According to DFT-PBEsol, Hf₂GeSiO₈ [I4̄, #82] has a theoretical energy band gap of 4.3 eV.